DFT results

ZrPd2Cu in Pmmn by DFT (r2SCAN) => shear modulus μ 58 GPa, Young's modulus (Y) 155 GPa
cubic RuLu in #221 by DFT (r2SCAN) => shear modulus μ 58 GPa, Young's modulus (Y) 153 GPa
BiAsTeSe2 in R3m by r2SCAN+rVV10 => shear modulus μ 22 GPa, Young's modulus (Y) 55 GPa
monoclinic Pt3Pd4 in #12 by DFT (r2SCAN) => shear modulus μ 49 GPa, Young's modulus (Y) 136 GPa
tetragonal Cd2Ag4Sm in #139 by DFT (r2SCAN) => shear modulus μ 26 GPa, Young's modulus (Y) 71 GPa
trigonal Bi2Sr2S5 in #164 by DFT (r2SCAN) => shear modulus μ 18 GPa, Young's modulus (Y) 45 GPa
tetragonal Hf2GeSb3 in #115 by r2SCAN+rVV10 => shear modulus μ 53 GPa, Young's modulus (Y) 135 GPa
B2 TlLa by DFT (r2SCAN) => shear modulus μ 17 GPa, Young's modulus (Y) 46 GPa
tetragonal La5PTe4 in #139 by DFT (r2SCAN) => shear modulus μ 29 GPa, Young's modulus (Y) 75 GPa
orthorhombic In9Co4Sc11 in #65 by r2SCAN+rVV10 => shear modulus μ 48 GPa, Young's modulus (Y) 122 GPa
tetragonal Cd5OS4 in #119 by DFT (r2SCAN) => shear modulus μ 16 GPa, Young's modulus (Y) 45 GPa
orthorhombic AgY3S in #62 by DFT (r2SCAN) => shear modulus μ 31 GPa, Young's modulus (Y) 81 GPa
La3NiGa in C2/m by DFT (r2SCAN) => shear modulus μ 13 GPa, Young's modulus (Y) 36 GPa
trigonal NbKTeO6 in #163 by DFT (r2SCAN) => shear modulus μ 25 GPa, Young's modulus (Y) 64 GPa; vs measured: NbKTeO6 (phase not stated): shear modulus = 80.6 GPa (ceramic, 298 K), Young's modulus = 196 GPa (ceramic, 298 K)
laihunite (Fe3Si2O8) by DFT (r2SCAN) => shear modulus μ 67 GPa, Young's modulus (Y) 172 GPa
Sr3TiO5 in I4/mcm by DFT (r2SCAN) => shear modulus μ 48 GPa, Young's modulus (Y) 121 GPa